At the DFT (PBEsol) level, hexagonal MnCoGe [P63/mmc] (-3% uniaxial strain along [11-20]) shows a net moment of 0.92 μB/atom. Experimentally, unstrained MnCoGe (Ni2In type, P63/mmc) has a saturation moment per atom of 0.92 μB (approximate).
At the TASK level, body-centered cubic molybdenum shows a density of states within about 0.2 eV of the Fermi level of 0.552 states/eV per atom and a mean Fermi velocity of 8.715 10⁵ m/s.
At the DFT (PBEsol) level, the francium cadmium telluride Fr₂CdTe₂ [Ibam] (lattice parameters set to Fr₂ZnTe₂ values) shows a static permittivity of 8.6.
At the r2SCAN+rVV10 level, the hafnium iridium silicide HfIr₂Si₂ [I4/mmm] shows a volume of 15.2 Å³/atom.
At the MS-B86bl level, the Hf-Au-Cu compound HfAuCu₄ [F-43m] (at p = 2 GPa) shows a volume of 13.3 Å³/atom.
According to rev-vdW-DF2, Zr₂HfS₂Se₄ [P3m1] (-0.75% (0001) biaxial strain) has an energy relative to the unstrained cell of 1.272 meV/atom and a mean in-plane stress, positive in tension of -1.136 GPa.
According to DFT (r2SCAN), MgTi2Zn [P4mm] has a density of 4.456 g/cm³, a mean distance to the nearest neighbour of 2.776 Å, a lattice constant a of 2.975 Å, a lattice constant c of 7.810 Å and a mean distance from the Ti site to its first shell of neighbours of 2.940 Å.
At the optB88-vdW+U level, the magnesium yttrium oxide MgY₃O [Pm-3m] shows a density of states within about 0.4 eV of the Fermi level of 0.706 states/eV per atom.
At the HISS level, Al₅N₂SbP₂ [Cm] shows a theoretical band gap of 0.00 eV.
At the HSEsol+SOC level, the Ti-Mo compound Ti₃Mo₅ [P4mm] shows a theoretical band gap of 0.00 eV.
At the DFT (PBEsol) level, SnS₂ (tin disulfide) [Fd-3m] shows a lowest optical phonon at the zone centre (negative if imaginary) of 57.55 cm⁻¹.
According to TM, KNa₂At₃ [P-3m1] has a mean electron mass of 0.22 m_e.
According to MACE-MPA-0 (machine-learned potential), the Ca-Ni-Pt-Ga compound Ca₂NiPtGa [Imm2] (at p = 4.5 GPa) has a volume of 19.4 Å³/atom.
According to hybrid DFT (HSE06), L10 FeNi (shear strain of +3.6% between the [001] and [100] directions) (remark: without LO-TO splitting) has a top optical phonon of 263 cm-1.
According to DFT (PBEsol), FeB (iron monoboride) [Pnma] (lattice parameters set to VB values) (remark: without LO-TO splitting) has a top optical phonon of 732 cm-1.
According to DFT (PBEsol), titanium dioxide-II [Pbcn] (shear strain of +1.8% between the [001] and [100] directions) has a static permittivity of 68.3. Experimentally, unstrained TiO2 (rutile, P42/mnm) has a static permittivity of 85 (microwave substrate).
At the TASK level, LiCsTeBrCl₅ [P1] (remark: doubtful) shows a mean electron mass of 4.65 m_e.
According to DFT (PBEsol), Ga₄GeO₄ [I-4] has a volume of 15.7 Å³/atom.
At the DFT (r2SCAN) level, the magnesium silver chloride MgAgCl₃ [R-3] (+1.5% (0001) biaxial strain) shows a strain normal to the (0001) plane of -1.899 %.
According to DFT (r2SCAN), Cu2GaAlO4 [P-3m1] (at 4 GPa) has a volume of 10.2 Å³/atom.
At the DFT (PBEsol) level, W2IrPt [P4/mmm] shows a volume of 14.9 Å³/atom.
At the DFT (LDA) level, ZnHg₂SSe₂ [Imm2] (remark: doubtful: it includes the strain energy of another functional's geometry) shows an energy of formation of -0.35 eV/atom.
According to MACE-MPA-0 (machine-learned potential), GaSrB₂O₆ [R-3] has a volume of 11.9 Å³/atom.
According to DFT (LDA), VMnIn [I4mm] has a lowest optical phonon at the zone centre (negative if imaginary) of 155.2 cm⁻¹.